First-principles data

compound; symmetry; case; functional; avg. distance from Ca to its 12 NNs [Å]
ordered Ba₀.₅Ca₀.₅Ag₂; #47; (1,1) superlattice; r2SCAN; 3.394